A Cl atom (bonded to Al, and to Ti of the surface; one of 3 alike) of intact adsorbed AlCl3 on TiN(100) (clean surface) (coverage 0.86 per nm²) was studied in r2SCAN on r2SCAN+rVV10 geometries, where its Bader charge of Cl (ground state) equals -0.81 e, its Bader charge of Cl (with the core hole, counting its charge) equals -0.10 e, its adsorbate's gain of Bader electrons with the core hole (which overstates the charge transfer) equals 0.37 and its range of the initial-state Cl 2p3/2 shifts over the like atoms (highest less lowest) equals 0.07 eV.